* bare TiN(100) vs. a-SiO₂, σ(OH) = 4.1 nm⁻², initial uptake of (cyclopentadienyl)indium with no inhibitor, precursor pressure at the surface 10 Pa: transition-state theory on rev-vdW-DF2//r2SCAN+rVV10 (no better than guessing on published processes) (remark: this method missed its lab check on sticking probabilities; first steps on ideal surfaces, not a film's selectivity; one patch of a glass that a learned potential made; the limits are for a further step that takes 1 s or no time; the reference surface relaxed to a lower form; the slab has a lower form; this approach missed its lab check on selectivity; uptake on TiN(100) may be too low) lower limit of log10 of the uptake rate on TiN(100) over that on SiO2 (150 °C) -2.3, lower limit of log10 of the uptake rate on TiN(100) over that on SiO2 (250 °C) -4.4, lower limit of log10 of the uptake rate on TiN(100) over that on SiO2 (350 °C) -5.8, upper limit of log10 of the uptake rate on TiN(100) over that on SiO2 (150 °C) 1.1, upper limit of log10 of the uptake rate on TiN(100) over that on SiO2 (250 °C) 0.8, upper limit of log10 of the uptake rate on TiN(100) over that on SiO2 (350 °C) 0.5